Simulation summary

Al2Ga8Be6Mg3N16 (P-3m1) by DFT (r2SCAN) -> modulus of rigidity 114 GPa, Young's modulus (Y) 282 GPa
TiCu4S4 (P-43m) by r²SCAN+rVV10 -> modulus of rigidity 41 GPa, Young's modulus (Y) 106 GPa
Al14Ca2Sr10O32Te (I-4) by DFT (r2SCAN) -> modulus of rigidity 53 GPa, Young's modulus (Y) 133 GPa
Li2MgZnSb2 (P-4m2) by r²SCAN+rVV10 -> modulus of rigidity 30 GPa, Young's modulus (Y) 74 GPa
Ca2SrGeI2 (Fddd) by r²SCAN+rVV10 -> modulus of rigidity 16 GPa, Young's modulus (Y) 40 GPa
Mg2FeRuP4O14 (P-1) by r²SCAN+rVV10 -> modulus of rigidity 59 GPa, Young's modulus (Y) 153 GPa
ScSiTe3 (P-1) by r²SCAN+rVV10 -> modulus of rigidity 16 GPa, Young's modulus (Y) 38 GPa
Sn5Al3Ir5Os3Ta8Mg3 (R3m) by DFT (r2SCAN) -> modulus of rigidity 86.7 GPa, Young's modulus (Y) 226 GPa
Co4La3Si2B2Br (P4/mmm) by DFT (r2SCAN) -> modulus of rigidity 22 GPa, Young's modulus (Y) 61 GPa
Hf4Si5Se (Cmcm) by DFT (r2SCAN) -> modulus of rigidity 94 GPa, Young's modulus (Y) 228 GPa
V2Si4O13 (P1) by DFT (r2SCAN) -> modulus of rigidity 16 GPa, Young's modulus (Y) 36 GPa
Pd3Ni3Mo2W (Pbcm) by DFT (r2SCAN) -> modulus of rigidity 78 GPa, Young's modulus (Y) 213 GPa
AlHg2CuSe4 (I-4) by r²SCAN+rVV10 -> modulus of rigidity 20 GPa, Young's modulus (Y) 54 GPa
CsAgHg2Si2Te6 (P-1) by r²SCAN+rVV10 -> modulus of rigidity 7.1 GPa, Young's modulus (Y) 18.2 GPa
NbAlO4 (I41md) by DFT (r2SCAN) -> modulus of rigidity 118 GPa, Young's modulus (Y) 302 GPa
Ca8O9 (Immm) by r²SCAN+rVV10 -> modulus of rigidity 38 GPa, Young's modulus (Y) 102 GPa